Simulation summary

Calculations on the ruthenium interstitial in alpha-Al2O3 (charge 0, spin 1, about S6 symmetry, nucleus: O with 4 Al at 1.86 to 2.13 Å and 1 Ru at 2.22 Å, 2.22 Å from the atom with the most spin, mean of 6 alike) with HSE (remark: the ground state is unsure) yield a principal ¹⁷O hyperfine value (smallest in size) of -30.1 MHz, a principal ¹⁷O hyperfine value (middle in size) of -30.2 MHz, a principal ¹⁷O hyperfine value (largest in size) of -47.4 MHz and a core-polarization part of the isotropic ¹⁷O hyperfine coupling of 3.63 MHz.